Calculated properties

We ran HISS on a thin film exposing the (100) face of TiCoPtGa (about 10 Å thick, with Pb for the outermost Ga) and found that its theoretical band gap is 0.00 eV.
When Sr₄Zn₂As₂BiSb (Cm, no. 8) is calculated with r²SCAN0, the theoretical band gap is 1.52 eV.
We ran r²SCAN+SOC on a (110)-oriented surface of Ta₅W₃ (P4/mmm, no. 123) (9.1 Å film) and found that its theoretical band gap is 0.00 eV.
When LaZnSi (I-4m2) is calculated with LDA, the theoretical band gap is 0.00 eV.
When a (100)-oriented surface of Y₂Sb (P4/nmm, no. 129) (6.6 Å film) is calculated with HSE, the theoretical band gap is 0.00 eV.
We ran optB88-vdW on a (112̄0)-oriented surface of TlAsTe₂ (R3m, no. 160) (8.3 Å film) and found that its theoretical band gap is 0.88 eV. Experimentally, bulk TlAsTe2 (amorphous) has an optical gap of 0.62 eV (300 K).
When LaPdCuGa (R3m) is calculated with WC, the theoretical band gap is 0.00 eV.
We ran GGA-PBEsol on a (110)-oriented surface of Ta₃Nb₄Mn (P4/mmm, no. 123) (4.5 Å film) and found that its theoretical band gap is 0.00 eV.